| Compound | System | Method | Remark | Result |
|---|---|---|---|---|
| clean TiN (100) facet | inhibitor layer of butylsilane (bound by SiH3(nBu) → SiC4H11* + ½ H2), 1.78 nm² supercell | rev-vdW-DF2//r²SCAN+rVV10 | r2SCAN+rVV10 missed its lab check on layers' densities and losses; its electronic state is in doubt; the full layer is unfavourable at 200 °C and 100 Pa | reaction energy per added molecule (from 5 to 5.6 per nm²) -0.28 eV; reaction energy per added molecule (from 5.6 to 6.2 per nm²) 3.45 eV |
| bare rutile SnO2(110) | ordered monolayer of the phosphonic acid C18H39O3P (R-PO(OH)2 → RPO3H* + H*, R = octadecyl, H* on a surface anion) | r²SCAN+rVV10 on rev-vdW-DF2 geometries | not checked against measurements; sensitive to the slab's thickness; a small difference, which magnifies errors; at one density or more, a proton has passed between the heads, so the equation gives their average form; at one density or more, protons moved, so the layer isn't quite the equation's product | reaction energy per added molecule (on going from 2.33 to 3.11 per nm², negative if favourable) -3.6 eV |
| OH-terminated amorphous HfO2 (6.7 OH nm⁻²) | inhibitor layer of aniline (bound by aniline + OH* → C6H6N* + H2O), 1.19 nm² supercell | ωB97M-V//r²SCAN+rVV10 | r2SCAN+rVV10 missed its lab check on layers' densities and losses; one patch of a glass that a learned potential made; the full layer is unfavourable at 200 °C and 100 Pa | reaction energy per added molecule (from 3.3 to 4.2 per nm²) 0.54 eV; reaction energy per added molecule (from 4.2 to 5 per nm²) 1.10 eV |
| amorphous Si3N4 with 4.3 NH2 and 4.3 NH per nm² | inhibitor layer of butanoic acid (bound by nPrCOOH + NH2* → C4H7O2* + NH3), 1.16 nm² cell | HSE06-D3(BJ)//r²SCAN+rVV10 | r2SCAN+rVV10 missed its lab check on layers' densities and losses; one patch of a glass that a learned potential made; the slab has a lower form | reaction energy per added molecule (from 0 to 0.9 per nm²) -0.88 eV; reaction energy per added molecule (from 0.9 to 1.7 per nm²) -0.67 eV; reaction energy per added molecule (from 1.7 to 2.6 per nm²) -0.67 eV; reaction energy per added molecule (from 2.6 to 3.4 per nm²) -0.47 eV; reaction energy per added molecule (from 3.4 to 4.3 per nm²) -0.46 eV |